Compound	System	Functional	Remark	Result
two-atom system of uncharged Mn and Nb in free space	lowest-energy state found, zero impact parameter, as a function of c.m. collision energy	scalar-relativistic PBE0	not checked against measurements	r_min at 1000 eV 0.590 Å; r_min at 3000 eV 0.4088 Å
two-atom system of uncharged O and S in free space	lowest-energy state found, zero impact parameter, as a function of c.m. collision energy	scalar-relativistic Hartree-Fock	not checked against measurements	r_min at 1 eV 1.197 Å; r_min at 3 eV 1.151 Å; r_min at 10 eV 1.055 Å; r_min at 30 eV 0.921 Å; r_min at 100 eV 0.739 Å; r_min at 300 eV 0.531 Å
two-atom system of uncharged Y and Ir in free space	lowest-energy state found, zero impact parameter, as a function of c.m. collision energy	scalar-relativistic ωB97M-V	not checked against measurements; lacks spin-orbit coupling, which matters here	r_min at 1 eV 1.713 Å; r_min at 3 eV 1.665 Å; r_min at 10 eV 1.553 Å; r_min at 30 eV 1.390 Å; r_min at 100 eV 1.165 Å
two-atom system of uncharged B and P in free space	lowest-energy state found, zero impact parameter, as a function of c.m. collision energy	scalar-relativistic LDA	not checked against measurements	r_min at 1000 eV 0.2751 Å; r_min at 3000 eV 0.1504 Å
two-atom system of uncharged Ne and Re in free space	lowest-energy state found, zero impact parameter, as a function of c.m. collision energy	scalar-relativistic r2SCAN	not checked against measurements; lacks spin-orbit coupling, which matters here	r_min at 1 eV 2.143 Å; r_min at 3 eV 1.816 Å; r_min at 10 eV 1.487 Å; r_min at 30 eV 1.228 Å; r_min at 100 eV 0.950 Å
an isolated pair of neutral Al and Ar atoms	lowest electronic state found, head-on collision, by centre-of-mass energy	scalar-relativistic LDA	not checked against measurements	r_min at 1000 eV 0.4188 Å; r_min at 3000 eV 0.2541 Å
two-atom system of uncharged Ge and Rh in free space	lowest-energy state found, zero impact parameter, as a function of c.m. collision energy	scalar-relativistic LDA	not checked against measurements	r_min at 1 eV 1.630 Å; r_min at 3 eV 1.584 Å; r_min at 10 eV 1.476 Å; r_min at 30 eV 1.313 Å; r_min at 100 eV 1.088 Å; r_min at 300 eV 0.857 Å
two-atom system of uncharged H and Mo in free space	lowest-energy state found, zero impact parameter, as a function of c.m. collision energy	scalar-relativistic PBE0	not checked against measurements	r_min at 1 eV 1.199 Å; r_min at 3 eV 1.111 Å; r_min at 10 eV 0.940 Å; r_min at 30 eV 0.738 Å; r_min at 100 eV 0.519 Å; r_min at 300 eV 0.3382 Å